Simulation summary

r2SCAN molecular dynamics gives the recoil ejection of H from the surface of Ge(100)-(2×1):OH,H (one OH and one H per dimer, same-side OH ordering along the row) (one trajectory with 3.303 eV imparted along the outward normal to H lying 0.66 Å below the uppermost atom and held to the surface by 1 H-Ge bond, 1.28 nm² surface cell at 0 K) an atomic-sphere-projected spin magnetic moment of the hydrogen at 2.27 fs into the trajectory of 0.00 Bohr magnetons, an atomic-sphere-projected spin magnetic moment of the hydrogen at 5.27 fs into the trajectory of 0.00 Bohr magnetons, an atomic-sphere-projected spin magnetic moment of the hydrogen at 9.77 fs into the trajectory of 0.32 Bohr magnetons and an atomic-sphere-projected spin magnetic moment of the hydrogen at 16.11 fs into the trajectory of 0.36 Bohr magnetons.

r2SCAN molecular dynamics gives the recoil ejection of H from the surface of clean W(110) + 14.2 H/nm² (outward normal impulse on an outermost hydrogen atom bound to the surface via 3 tungsten neighbors, recoil energy 3.294 eV, one trajectory in a 0.85 nm² simulation cell at 0 K) an atomic-sphere-projected spin magnetic moment of the hydrogen at 2.21 fs into the trajectory of 0.00 Bohr magnetons, an atomic-sphere-projected spin magnetic moment of the hydrogen at 4.81 fs into the trajectory of 0.00 Bohr magnetons, an atomic-sphere-projected spin magnetic moment of the hydrogen at 8.37 fs into the trajectory of 0.00 Bohr magnetons, an atomic-sphere-projected spin magnetic moment of the hydrogen at 13.57 fs into the trajectory of 0.33 Bohr magnetons and an atomic-sphere-projected spin magnetic moment of the hydrogen at 20.56 fs into the trajectory of 0.36 Bohr magnetons.

r2SCAN molecular dynamics predicts that the recoil ejection of H from the surface of Si0.5Ge0.5(100)-(2×1) with one H on each dimer atom, then O added at 19.6 per nm² (one trajectory with 5.672 eV imparted along the outward normal to H lying 0.63 Å below the uppermost atom and held to the surface by 1 H-O bond, 1.22 nm² surface cell at 0 K) has an atomic-sphere-projected spin magnetic moment of the hydrogen at 1.78 fs into the trajectory of 0.00 Bohr magnetons, an atomic-sphere-projected spin magnetic moment of the hydrogen at 4.49 fs into the trajectory of 0.26 Bohr magnetons, an atomic-sphere-projected spin magnetic moment of the hydrogen at 9.72 fs into the trajectory of 0.35 Bohr magnetons and an atomic-sphere-projected spin magnetic moment of the hydrogen at 16.61 fs into the trajectory of 0.38 Bohr magnetons.

r2SCAN molecular dynamics gives the recoil ejection of H from the surface of Si(100)-(2×1), with one H on each dimer atom, then modified (added HF: 3.4 per nm²) (kick along the outward normal to the H atom, which has 1 H-Si bond to the surface and lies 1.92 Å below the highest atom, 1.18 nm² cell at 0 K, one trajectory after a recoil of 3.707 eV) an atomic-sphere-projected spin magnetic moment of the hydrogen at 2.14 fs into the trajectory of 0.00 Bohr magnetons, an atomic-sphere-projected spin magnetic moment of the hydrogen at 4.95 fs into the trajectory of 0.00 Bohr magnetons, an atomic-sphere-projected spin magnetic moment of the hydrogen at 9.2 fs into the trajectory of 0.32 Bohr magnetons, an atomic-sphere-projected spin magnetic moment of the hydrogen at 15.29 fs into the trajectory of 0.36 Bohr magnetons and an atomic-sphere-projected spin magnetic moment of the hydrogen at 23.26 fs into the trajectory of 0.38 Bohr magnetons.